Computed values

Crystal; Case; Method; Remark; Arrhenius activation energy of the reaction from the adsorbed state (250 °C) [eV]; Log10 of the prefactor of the reaction from the adsorbed state in s⁻¹ (250 °C); Log10 of the rate constant of the reaction from the adsorbed state in s⁻¹ (250 °C); Log10 of the reaction probability per collision (250 °C)
amorphous HfO2 surface bearing 6.7 OH groups per nm²; "reaction O-H* + HfCl4 → O-HfCl3* + HCl at a full inhibitor layer of 1,2,4-triazole (bound by triazole + OH* → C2H2N3* + H2O; 4.2 per nm²), less one molecule per cell,, lateral cell area 1.19 nm², under 10 Pa of gas"; transition-state theory on r2SCAN+rVV10; "not checked against measurements; an unconfirmed saddle; one patch of a glass that a learned potential made; with estimated vibrations"; 1.20; 13.1; 1.5; -2.7